WC gives Hf₂TaNbC₄ (Cmmm, orthorhombic) an average DOS within approximately ±0.4 eV of the Fermi level of 0.276 states/eV per atom.
GGA-PBE gives HfTaTiVSi8 (Cm) (+2% uniaxial strain along [010], other dimensions held) an average DOS within approximately ±0.4 eV of the Fermi level of 0.466 states/eV per atom.
GGA-PBEsol gives TaRu₂IrO₈ (Imm2, orthorhombic) (at 10 GPa) an average DOS within approximately ±0.4 eV of the Fermi level of 0.463 states/eV per atom.
LDA gives MnFe6Co (P4/mmm) (P4/mmm order with 0% unlike pairs) an average DOS within approximately ±0.4 eV of the Fermi level of 1.181 states/eV per atom, a spin polarisation of the electronic states near the Fermi level of 17.38 % and a largest on-site spin moment of 2.167 μ_B.
GGA-PBEsol gives Zr₂Al₃C₄ (P6₃/mmc, hexagonal) (+4.5% shear strain between [0001] and [11-20]) an average DOS within approximately ±0.4 eV of the Fermi level of 0.113 states/eV per atom, a strain energy of 12.83 meV/atom and a shear stress component of 7.712 GPa.
GGA-PBE gives TaV₅C₄Si₂ (P3̄m1, trigonal) an average DOS within approximately ±0.4 eV of the Fermi level of 0.639 states/eV per atom.
GGA-PBEsol gives WMoN₂ (Imm2, orthorhombic) (+1.2% uniaxial strain along [010]) an average DOS within approximately ±0.4 eV of the Fermi level of 0.551 states/eV per atom.
LDA predicts that TaMo₃S₈ (Imm2, orthorhombic) (-2.25% biaxial strain in the (010) plane, other dimensions held) has an average DOS within approximately ±0.4 eV of the Fermi level of 0.283 states/eV per atom.
GGA-PBEsol gives AuFeTe₂ (Cm, monoclinic) (+1.5% uniaxial strain along [100]) an average DOS within approximately ±0.4 eV of the Fermi level of 0.915 states/eV per atom, a largest on-site spin moment of 2.739 μ_B, a strain energy of 0.522 meV/atom and a uniaxial stress σ (positive in tension) of 0.376 GPa.
GGA-PBE predicts that Mn₅Ga₃Al₂ (C2/m, monoclinic) (no spin) has an average DOS within approximately ±0.4 eV of the Fermi level of 1.784 states/eV per atom and an E − E_FM (FM-initialized reference) of 487.0 meV per Mn atom.
revPBE predicts that CoAg (P6̄m2, hexagonal) (no spin) (remark: doubtful) has an average DOS within approximately ±0.4 eV of the Fermi level of 1.974 states/eV per atom.
GGA-PBEsol gives Mn₂Pt₂GaBi (R3m, rhombohedral) (spins alternating (10-10) planes) an average DOS within approximately ±0.4 eV of the Fermi level of 0.548 states/eV per atom, a largest on-site spin moment of 4.112 μ_B and an E − E_FM (FM-initialized reference) of 25.49 meV per Mn atom.
GGA-PBE gives W₃Mo₅N₈ (Cm, monoclinic) (+3% biaxial strain in the (001) plane, other dimensions held) an average DOS within approximately ±0.4 eV of the Fermi level of 0.388 states/eV per atom, a strain energy of 35.28 meV/atom and a direction-averaged in-plane stress σ_ip (positive for tension) of 17.25 GPa.
GGA-PBE gives TaNbC2 (Cm) an average DOS within approximately ±0.4 eV of the Fermi level of 0.332 states/eV per atom.
SCAN predicts that TaNb₃N₄ (C2, monoclinic) (C2 order with 38% unlike pairs) has an average DOS within approximately ±0.4 eV of the Fermi level of 0.091 states/eV per atom.
optB88-vdW predicts that WTaS₂Se₂ (P3m1, trigonal) has an average DOS within approximately ±0.4 eV of the Fermi level of 0.346 states/eV per atom.
GGA-PBEsol gives Ti₂CoAl₃ (Pmm2, orthorhombic) an average DOS within approximately ±0.4 eV of the Fermi level of 0.798 states/eV per atom, a spin polarisation of the electronic states near the Fermi level of -0.11 % and a largest on-site spin moment of 0.346 μ_B.
LDA gives SbVSe₄ (P6₃/mmc, hexagonal) an average DOS within approximately ±0.4 eV of the Fermi level of 0.670 states/eV per atom, a spin polarisation of the electronic states near the Fermi level of 39.88 % and a largest on-site spin moment of 1.150 μ_B.
GGA-PBEsol predicts that TiTa₅Al₂C₄ (P3m1, trigonal) (-2.4% uniaxial strain along [11-20]) has an average DOS within approximately ±0.4 eV of the Fermi level of 0.274 states/eV per atom.
GGA-PBEsol predicts that Fe₁₃Pt₃ (P4/mmm, tetragonal) (on the lattice of Fe13Co3) has an average DOS within approximately ±0.4 eV of the Fermi level of 1.018 states/eV per atom, a spin polarisation of the electronic states near the Fermi level of -17.63 % and a largest on-site spin moment of 2.464 μ_B.
LDA gives Ta₂Ti₃Si (P6₃/mmc, hexagonal) an average DOS within approximately ±0.4 eV of the Fermi level of 1.220 states/eV per atom.
GGA-PBE predicts that Hf₅ZrN₆ (P2/m, monoclinic) (+2% biaxial strain in the (001) plane) has an average DOS within approximately ±0.4 eV of the Fermi level of 0.294 states/eV per atom.
PBE+D3(BJ) gives Mo₃ReS₅Se₃ (P3m1, trigonal) (-0.8% biaxial strain in the (0001) plane) (remark: doubtful: the cells may be in different spin or electronic states, so their differences needn't come from the stated change) an average DOS within approximately ±0.4 eV of the Fermi level of 0.255 states/eV per atom and a strain energy of 2.373 meV/atom.
LDA predicts that FeNiO₂ (C2/m, monoclinic) (+1% uniaxial strain along [010], other dimensions held) (remark: doubtful: the average over energy may be far from the value at the Fermi level itself, and can even change the other way) has an average DOS within approximately ±0.4 eV of the Fermi level of 0.815 states/eV per atom.
LDA gives tungsten trisulphide (P6/mmm, hexagonal) an average DOS within approximately ±0.4 eV of the Fermi level of 0.578 states/eV per atom.
GGA-PBEsol predicts that Ni6AuCu2Sn3 (P-3m1) (-1% biaxial strain in the (0001) plane) has an average DOS within approximately ±0.4 eV of the Fermi level of 0.529 states/eV per atom, a strain energy of 2.893 meV/atom and a direction-averaged in-plane stress σ_ip (positive for tension) of -3.414 GPa.
GGA-PBE predicts that Si₃As₄ (I4̄3d, cubic) (remark: doubtful) has an average DOS within approximately ±0.4 eV of the Fermi level of 0.276 states/eV per atom.
In experiments on MnZn3 (α), the ordered moment is 2.5 μB (for Mn, neutron diffraction). GGA-PBE predicts that MnZn3 (P4/mmm) has an average DOS within approximately ±0.4 eV of the Fermi level of 0.417 states/eV per atom and a largest on-site spin moment of 2.688 μ_B.
r²SCAN predicts that MgCd₃Cu₂O₆ (P3m1, trigonal) (+1.6% biaxial strain in the (0001) plane) has an average DOS within approximately ±0.4 eV of the Fermi level of 0.261 states/eV per atom, a strain energy of 2.338 meV/atom and a direction-averaged in-plane stress σ_ip (positive for tension) of 1.838 GPa.
LDA gives MnCoPt₂ (Pmmm, orthorhombic) an average DOS within approximately ±0.4 eV of the Fermi level of 1.121 states/eV per atom and a largest on-site spin moment of 3.236 μ_B.
GGA-PBE predicts that Hf3Nb2WN6 (Cmmm) has an average DOS within approximately ±0.4 eV of the Fermi level of 0.441 states/eV per atom.
GGA-PBE predicts that LiCo₆P₄ (P6̄m2, hexagonal) has an average DOS within approximately ±0.4 eV of the Fermi level of 0.587 states/eV per atom.